formula & symmetry & functional & result & expt. \\
\hline
monoclinic KInH$_{2}$S$_{2}$ & #6 & DFT (PBEsol) & density 3.024 g/cm³; mean distance to the nearest neighbour 1.882 Å; lattice constant a 3.744 Å; lattice constant b 5.315 Å; lattice constant c 6.351 Å; β of the conventional cell 107.1 ° & - \\
trigonal stannic oxide (SnO$_{2}$) & #152 & r2SCAN meta-GGA & density 5.027 g/cm³; mean distance to the nearest neighbour 1.950 Å; lattice constant a 5.255 Å; lattice constant c 6.245 Å; shortest distance from Sn to another atom 1.950 Å & SnO2 (P42/mnm): density 6.99 g/cm³ \\
monoclinic PbGeS$_{3}$ & #8 & DFT-LDA & density 5.230 g/cm³; mean distance to the nearest neighbour 2.395 Å; lattice constant a 17.35 Å; lattice constant b 3.527 Å; lattice constant c 8.313 Å; β of the conventional cell 110.1 ° & PbGeS3 (monoclinic, P21/c): density 5.05 g/cm³ \\
rhombohedral Cd$_{2}$ScAl$_{3}$O$_{8}$ & #166 & DFT (PBEsol) & density 5.125 g/cm³; mean distance to the nearest neighbour 1.977 Å; lattice constant a 5.940 Å; lattice constant c 15.23 Å; mean distance from the Cd site to its 4 nearest neighbours 2.138 Å & - \\